non-crystalline SiO2 with free OH at an areal density of 1.4 nm⁻², etch step (*O)3Si(OH) + HF(g) + HF(g) → (*O)3SiF + HF(g) + H2O(g) (HF replacing OH, with a second HF as the proton's relay), reacting Si initially has O nearest neighbors at 1.62, 1.64, 1.64 and 1.66 Å and loses its bond to the one at 1.62 Å, 1.45 nm² cell | RPBE//r2SCAN+rVV10 (remark: r2SCAN+rVV10 missed its lab check on barriers; one patch of a glass that a learned potential made; one site of one small amorphous model; other bonds change too; the surface is metastable, as it has a lower form) | activation energy from the adsorbed state: 0.94 eV
(111) surface of germanium with one F atop every top-layer Ge atom, etch step (*Ge)3GeF + MeOH(g) → (*Ge)3Ge(OCH3) + HF(g) (MeOH replacing F), simulation cell with a 1.25 nm² cross-section parallel to the surface | RPBE//r2SCAN+rVV10 (remark: r2SCAN+rVV10 missed its lab check on barriers) | activation energy from the adsorbed state: 0.47 eV | ETS relative to the separated reactants: 0.57 eV | ETS − E_products(ads): 0.30 eV | effective activation energy Ea,eff (largest uphill climb from any state to a later one, desorption included): 0.57 eV
Si(110), with one H on each top Si atom, etch step (*Si)(*SiH)2Si• + SF4(g) → (*Si)(*SiH)2SiF + SF3(g) (the dangling bond taking F from SF4), 1.25 nm² cell | HSE06-D3(BJ)//r2SCAN+rVV10 with a CCSD(T) cluster correction (remark: this method missed its lab check on barriers; semilocal DFT tends to lower or remove radicals' barriers) | activation energy from the adsorbed state: 0.51 eV | ETS (relative to separated reactants): 0.38 eV | largest forward energy span between any two states of the reaction profile, including desorption: 0.51 eV